DFT results

(1 0 0)-oriented AlGa2Sb3 surface [#119], slab thickness = 8.8 Å; GGA-PBE; VBM depth below vacuum 4.67 eV
(11-20)-oriented In2NP surface [#156], slab thickness = 3.8 Å; GGA-PBE; VBM depth below vacuum 5.24 eV